Computed values

HSE06, with the vacuum from r2SCAN+rVV10 predicts that the (100) surface of TaTeF2 (space group Immm) has a HSE06 ionization potential of 5.77 eV and an electron affinity χ of the lowest-energy surface calculated with HSE06 of 4.36 eV.